Computed values

compound, space group, case, functional, remark, highest phonon wavenumber at q = 0 (without LO–TO splitting) [1/cm]
tetragonal ordered Mg0.25Hg0.75Se, "I-42m, no. 121", -, PET-MAD-S 1.6+D3(BJ) (machine-learned potential), without LO-TO splitting, 283
cubic manganese iridium cobalt germanide (MnIrCoGe), "F-43m, no. 216", P = 12 GPa, hybrid DFT (HSE06), without LO-TO splitting, 287
tetragonal Ta2CrMn intermetallic, "P4/mmm, no. 123", -, HISS, without LO-TO splitting, 355
tetragonal ordered Al0.5In0.5O, "I4mm, no. 107", +1% uniaxial deformation along [110], DFT (r2SCAN), without LO-TO splitting, 630
cubic Pd7Hg intermetallic, "Fm-3m, no. 225", -, DFT (r2SCAN), without LO-TO splitting, 211
cubic hafnium copper sulfide (HfCu3S4), "P-43m, no. 215", at the lattice parameters of HfAg3S4, DFT (r2SCAN), without LO-TO splitting, 391
Ge2O3, R-3, -, rVV10, without LO-TO splitting, 645
tetragonal hafnium tantalum nitride (HfTa2N), "P4/nmm, no. 129", P = 2 GPa, DFT (r2SCAN), without LO-TO splitting, 562
monoclinic B3AlSb4, "Pm, no. 6", -, DFT (PBEsol), without LO-TO splitting, 581
rhombohedral sodium barium arsenide (Na4BaAs2), "R-3m, no. 166", -, PET-MAD-S 1.6 (machine-learned potential), without LO-TO splitting, 219
tetragonal Cu4Sn intermetallic, "I4/m, no. 87", under biaxial strain of -0.8% in the (001) plane, DFT (PBEsol), without LO-TO splitting, 206
tetragonal lithium barium arsenide (LiBaAs), "P4/nmm, no. 129", -, SevenNet-l3i5 (machine-learned potential), without LO-TO splitting, 273